r2SCAN ΔSCF on r2SCAN+rVV10 geometries gives an F atom (bonded to Al) of intact adsorbed AlF3 on (101) surface of α-cristobalite SiO2 with a single-silanol density of 4.9 nm⁻² (surface coverage 0.61 nm⁻²) (remark: not checked against measurements) a F 1s BE shift (reference: F attached to Al in AlF3 vapor) of -2.03 eV, an initial-state contribution to the F 1s core-level shift relative to F bonded to Al in gas-phase AlF3 of -1.34 eV and an electronic relaxation part of the fluorine 1s XPS shift, referenced to F attached to Al in AlF3 vapour of -0.69 eV.